First-principles data

NdSF in P4/nmm; HSE06 (remark: 4f levels left out); calculated band gap 2.1 eV; vs expt.: optical gap 2.6 eV (tetragonal, PbFCl type, diffuse reflectance)
Eu3IBrF4 in I4mm; r2SCAN+rVV10; formation energy -3.5 eV/atom
N3NbTa in No. 62; r2SCAN; formation energy -1.2 eV/atom
Mn2N4Zr in No. 227; r2SCAN; volume 11 Å³/atom
GaO4Ta in No. 7; r2SCAN; volume 10 Å³/atom
PbSe2Sn in No. 31; r2SCANh; calculated band gap 1.6 eV
BeNiZr in No. 62; r2SCAN; volume 14 Å³/atom
Li2AgF4 in P21/c, double counting: following, kelvin: 600; PBEsol+DMFT at 600 K; magnetic ions' share of the states at the poorer edge of the gap by DMFT, taken as 0 if there is no gap or a wide band sets it 62 %
Mg3NiO4 in No. 13; r2SCAN+U; density 4.39 g/cm³; energy above competing phases 8 meV/atom
Cr3Cs2F10Li in No. 12; r2SCAN+U; calculated least direct gap 2.57 eV
H6Li2MnO6 in No. 159; r2SCAN+rVV10; formation energy -1.5 eV/atom
La5Ni2Sn in No. 140; PBEsol; net magnetic moment 0.0 μB/atom